Calculated properties

When AgLiTaNbO6 [R3] (+2% uniaxial strain along [0001]) is calculated with DFT (PBEsol) (remark: doubtful: it includes the strain energy of another functional's geometry), the energy relative to the unstrained structure is 6.058 meV atom⁻¹.
When WVN2 [Amm2] ([001] axis strained uniaxially by -1.5%) is calculated with DFT (PBEsol), the lattice constant a is 2.813 angstrom, the lattice constant b is 5.487 angstrom, the length of lattice vector c is 9.535 angstrom, the mass density is 11.86 g/cm^3, the mean distance to the closest neighbouring atom is 2.086 angstrom and the minimum first-shell distance around N is 2.071 angstrom.